Calculated properties

When free-standing monolayer 1H-MoS₂ with a 21.8°, Mo-Mo-bonded 5-7 tilt boundary and one adsorbed Pb atom (at the transition state for passing through) is calculated with r2SCAN+rVV10 (remark: the spin state depends on the k-mesh), the Hirshfeld spin population of Pb, N↑ − N↓ is 0.02 μ_B and the total spin moment M_tot is 2 μ_B.